{"formula": "interstitial B in the subsurface of ferromagnetic Ni(111)", "case": "2.1 B atoms/nm², lowest-energy site 2.15–4.3 Å below the surface", "xc": "rev-vdW-DF2", "height of B above the clean surface's top atoms [Å]": -2.94, "distance from B to the nearest Ni [Å]": 1.89, "Bader charge of B [e]": 0.07, "change in the slab's magnetic moment [μB]": -2.2}